Computed values

Compound	Symmetry	Case	Method	Remark	Result
Cu6Sn5	C2/c	(112) surface	RPBE	on (112), O next to Sn, H to Cu	dissociative adsorption barrier of gas-phase H₂O (RPBE) 1.11 eV; H₂O dissociation TS energy (RPBE) 1.11 eV
Ti₂Co₃Ni₃	Pmmm, #47	-	r²SCAN	-	ΔH_f -0.31 eV/atom
Hf₄Ag₂AlN₂	P6₃/mmc, #194	-	r²SCAN	-	bulk modulus 147 GPa
Nd2O3	Ia-3	neutral Nd vacancy, Nd-rich	r²SCAN	-	energy of formation 12.97 eV